According to r2SCAN meta-GGA, CsFeF3 (space group P4/mmm) has an E_form of -2.6 eV per atom.

At the r2SCAN meta-GGA level, ScFe2Co3 (space group P4/mmm) shows a net magnetization of 1.7 μB per atom.